{"compound": "Na4SiGeO6", "space_group": "No. 8", "method": "PBE", "volume [Å³/atom]": 13.9}
{"compound": "D022 NbAl3", "space_group": "No. 139", "method": "PBEsol", "volume [Å³/atom]": 15.7}